| Formula | Symmetry | System | Method | Computed largest Eg near the Fermi energy [eV] | Computed E_LUMO − E_HOMO [eV] |
|---|---|---|---|---|---|
| HgZn7S8 | P3m1 | point defect Hg_Zn× (site 4 of 7), supercell of 48 atoms | LC-ωPBE | 7.290 | 7.290 |